{"compound": "Ge diffusion along the (10-12)[1-210] symmetric tilt grain boundary in hcp Ru", "method": "PBEsol", "remark": "the same calculation in r2SCAN missed its lab check", "segregation energy from its most stable site in bulk Ru (negative if bound) [eV]": -0.85}
{"compound": "Cl diffusion along the coincidence interface of Ru(0001) with Si-terminated 3C-SiC(111)", "system": "4:3 lattice match, 30° rotation, strains of 1.4% and 1.4% in SiC", "method": "r2SCAN", "remark": "this method missed its lab check; an idealized interface", "segregation energy from its most stable site in bulk Ru (negative if bound) [eV]": -2.01}
{"compound": "B diffusion along the coincidence interface of Ru(0001) with Ta-terminated WC-type TaN(0001)", "system": "16:13 lattice match, 13.9° rotation, strains of 2.2% and 2.2% in TaN", "method": "PBEsol", "remark": "the same calculation in r2SCAN missed its lab check; an idealized interface", "segregation energy from its most stable site in bulk Ru (negative if bound) [eV]": -1.73}
{"compound": "N diffusion along the coincidence interface of Ru(0001) with TiN(001)", "system": "16:11 lattice match, 4.3° rotation, strains of 3.1% and -0.2% in TiN", "method": "PBEsol", "remark": "the same calculation in r2SCAN missed its lab check; an idealized interface", "segregation energy from its most stable site in bulk Ru (negative if bound) [eV]": -1.11}